{"formula": "B2 RhAl", "sg": "Pm-3m", "xc": "r²SCAN", "scattering efficiency of the strongest Raman line [×10⁻⁹ per cm per sr]": 0, "sum of the scattering efficiencies of all Raman lines [×10⁻⁹ per cm per sr]": 0}
{"formula": "MnCu7", "sg": "Fm-3m", "xc": "r²SCAN", "scattering efficiency of the strongest Raman line [×10⁻⁹ per cm per sr]": 0, "sum of the scattering efficiencies of all Raman lines [×10⁻⁹ per cm per sr]": 0}
{"formula": "rock-salt strontium telluride", "xc": "r2SCAN+rVV10 and r2SCAN", "scattering efficiency of the strongest Raman line [×10⁻⁹ per cm per sr]": 0, "sum of the scattering efficiencies of all Raman lines [×10⁻⁹ per cm per sr]": 0, "average electronic contribution to the dielectric constant": 5.37}
{"formula": "Ti4CN3", "sg": "Pm-3m, #221", "xc": "r²SCAN", "scattering efficiency of the strongest Raman line [×10⁻⁹ per cm per sr]": 0, "sum of the scattering efficiencies of all Raman lines [×10⁻⁹ per cm per sr]": 0}
{"formula": "RhHg2", "sg": "P4/mmm, #123", "xc": "r²SCAN", "scattering efficiency of the strongest Raman line [×10⁻⁹ per cm per sr]": 0, "sum of the scattering efficiencies of all Raman lines [×10⁻⁹ per cm per sr]": 0}
{"formula": "beta-brass (CuZn)", "sg": "Pm-3m, #221", "xc": "r²SCAN", "scattering efficiency of the strongest Raman line [×10⁻⁹ per cm per sr]": 0, "sum of the scattering efficiencies of all Raman lines [×10⁻⁹ per cm per sr]": 0}
{"formula": "antiperovskite Mn3PdN", "sg": "Pm-3m", "xc": "r²SCAN", "scattering efficiency of the strongest Raman line [×10⁻⁹ per cm per sr]": 0, "sum of the scattering efficiencies of all Raman lines [×10⁻⁹ per cm per sr]": 0}
{"formula": "rock-salt HfN", "sg": "Fm-3m", "xc": "r²SCAN", "scattering efficiency of the strongest Raman line [×10⁻⁹ per cm per sr]": 0, "sum of the scattering efficiencies of all Raman lines [×10⁻⁹ per cm per sr]": 0}
{"formula": "B2 ZrRu", "xc": "r²SCAN", "scattering efficiency of the strongest Raman line [×10⁻⁹ per cm per sr]": 0, "sum of the scattering efficiencies of all Raman lines [×10⁻⁹ per cm per sr]": 0}
{"formula": "rock-salt CdTe", "sg": "Fm-3m", "xc": "r2SCAN+rVV10", "scattering efficiency of the strongest Raman line [×10⁻⁹ per cm per sr]": 0, "sum of the scattering efficiencies of all Raman lines [×10⁻⁹ per cm per sr]": 0}
{"formula": "Co3ZnC", "sg": "Pm-3m, #221", "xc": "r²SCAN", "scattering efficiency of the strongest Raman line [×10⁻⁹ per cm per sr]": 0, "sum of the scattering efficiencies of all Raman lines [×10⁻⁹ per cm per sr]": 0}
{"formula": "Cu3Au-type ScIr3", "xc": "r²SCAN", "scattering efficiency of the strongest Raman line [×10⁻⁹ per cm per sr]": 0, "sum of the scattering efficiencies of all Raman lines [×10⁻⁹ per cm per sr]": 0}
{"formula": "rock-salt niobium carbide", "sg": "Fm-3m, #225", "xc": "r²SCAN", "scattering efficiency of the strongest Raman line [×10⁻⁹ per cm per sr]": 0, "sum of the scattering efficiencies of all Raman lines [×10⁻⁹ per cm per sr]": 0}
{"formula": "B2 NiGa", "sg": "Pm-3m, #221", "xc": "r²SCAN", "scattering efficiency of the strongest Raman line [×10⁻⁹ per cm per sr]": 0, "sum of the scattering efficiencies of all Raman lines [×10⁻⁹ per cm per sr]": 0}
{"formula": "AlTiN2", "sg": "P4/mmm, #123", "xc": "r²SCAN", "scattering efficiency of the strongest Raman line [×10⁻⁹ per cm per sr]": 0, "sum of the scattering efficiencies of all Raman lines [×10⁻⁹ per cm per sr]": 0}
{"formula": "dysprosium arsenide (DyAs)", "sg": "Fm-3m, #225", "xc": "r²SCAN", "scattering efficiency of the strongest Raman line [×10⁻⁹ per cm per sr]": 0, "sum of the scattering efficiencies of all Raman lines [×10⁻⁹ per cm per sr]": 0}
{"formula": "CsCl-type LaZn", "sg": "Pm-3m", "xc": "r²SCAN", "scattering efficiency of the strongest Raman line [×10⁻⁹ per cm per sr]": 0, "sum of the scattering efficiencies of all Raman lines [×10⁻⁹ per cm per sr]": 0}
{"formula": "L12 Fe3Ga", "xc": "r²SCAN", "scattering efficiency of the strongest Raman line [×10⁻⁹ per cm per sr]": 0, "sum of the scattering efficiencies of all Raman lines [×10⁻⁹ per cm per sr]": 0}
{"formula": "VFe", "sg": "Pm-3m", "xc": "r²SCAN", "scattering efficiency of the strongest Raman line [×10⁻⁹ per cm per sr]": 0, "sum of the scattering efficiencies of all Raman lines [×10⁻⁹ per cm per sr]": 0}
{"formula": "LiBaF3", "sg": "Pm-3m", "xc": "r²SCAN", "scattering efficiency of the strongest Raman line [×10⁻⁹ per cm per sr]": 0, "sum of the scattering efficiencies of all Raman lines [×10⁻⁹ per cm per sr]": 0, "average electronic contribution to the dielectric constant": 2.50}
{"formula": "Y3InO", "sg": "Pm-3m, #221", "xc": "r²SCAN", "scattering efficiency of the strongest Raman line [×10⁻⁹ per cm per sr]": 0, "sum of the scattering efficiencies of all Raman lines [×10⁻⁹ per cm per sr]": 0}
{"formula": "L10 MnPd", "sg": "P4/mmm", "xc": "r²SCAN", "scattering efficiency of the strongest Raman line [×10⁻⁹ per cm per sr]": 0, "sum of the scattering efficiencies of all Raman lines [×10⁻⁹ per cm per sr]": 0}
{"formula": "MnGa4", "sg": "Im-3m, #229", "xc": "r²SCAN", "scattering efficiency of the strongest Raman line [×10⁻⁹ per cm per sr]": 0, "sum of the scattering efficiencies of all Raman lines [×10⁻⁹ per cm per sr]": 0}
{"formula": "L12 Mn3Ir", "sg": "Pm-3m, #221", "xc": "r²SCAN", "scattering efficiency of the strongest Raman line [×10⁻⁹ per cm per sr]": 0, "sum of the scattering efficiencies of all Raman lines [×10⁻⁹ per cm per sr]": 0}